crystal; space group; case; method; N(E) within ~0.2 eV of EF [states/eV per atom]; mean magnitude of the group velocity on the Fermi surface [10⁵ m/s]
PtCoW₂; Pmm2; under an applied pressure of 8 GPa; LDA; 0.537; 4.721